Calculated properties

According to r²SCAN ΔSCF on r²SCAN+rVV10 geometries, a surface Hf atom (bonded to 6 O, and to Si of the adsorbate; 1.3 Å below the adsorbate-free surface's top heavy atom) beside reacted Si2H6 (split into SiH3 (on O) and SiH3 (on Hf)) on bare monoclinic-phase HfO2 (-111) substrate (0.76 nm⁻² coverage) (remark: its lab check passed, but had no case like this; its calibration, in a metal, may not carry over; other products may be lower; less sure for a transition metal in a compound) has a Hf 4f7/2 BE (vs. E_vac of the adsorbate-free surface, one-point calibration to experiment) of 21.31 eV. At the HSE06 level, a pair made of a substitutional nitrogen impurity at the oxygen site and a substitutional arsenic impurity at the silicon site in alpha-quartz silica in #154 (charge -1, spin 1/2, about C1 symmetry, nucleus: O with 1 Si at 1.60 Å and 1 As at 1.95 Å, 1.95 Å from the atom with the most spin) (remark: this charge is never the stable one) shows a ¹⁷O HFC principal value Aii (lowest in magnitude) of -69.0 MHz, a ¹⁷O principal hyperfine coupling constant (middle by magnitude) of -69.3 MHz, a ¹⁷O principal hyperfine coupling constant (largest in magnitude) of -188 MHz and a core contribution to the ¹⁷O Fermi contact term of 32.0 MHz.